First-principles data

With PBE+D3(BJ), we obtain for a 2D form of ordered BiSbTe₀.₅Se₂.₅ (remark: doubtful: it includes the strain energy of another functional's geometry) a mixing energy relative to isostructural BiSbTe₃ and BiSbSe₃ sheets of 21.78 meV per atom.
Calculations on a 2D form of ordered BiSbTe₂.₅Se₀.₅ with PBE+D3(BJ) (remark: doubtful: it includes the strain energy of another functional's geometry) yield a mixing energy relative to isostructural BiSbTe₃ and BiSbSe₃ sheets of 7.230 meV per atom.